Simulation summary

[ωB97M-V/SMD//B3LYP-D4] transition state for hydrolysis of the Ga-N bond of the GaCl₂(H₂O)-NHGa(OH)₂(H₂O) cluster model of GaN in water, 3 further explicit waters, in pure water, hydrolysis; at this point: Ga-N breaks: bond order (Wiberg) of the Ga–N linkage to the departing fragment = 0.07, IAO partial charge of the central Ga = 1.05 e, IAO charge on the leaving N = -0.99 e